Simulation summary

ScZnSn [P63/mmc] | r²SCAN | density 6.16 g/cm³ | energy above competing phases -19 meV/atom | cohesive energy 3.43 eV/atom | states at Fermi level 0.18 per eV per atom
Cs2LiLaI6 [C2/m] | r2SCAN+rVV10 | density 4.44 g/cm³ | energy above competing phases 12 meV/atom | cohesive energy 3.31 eV/atom; vs measured: Cs2LiLaI6 (elpasolite, Fm-3m): density = 4.3 g/cm³ (approximate value, Ce-doped)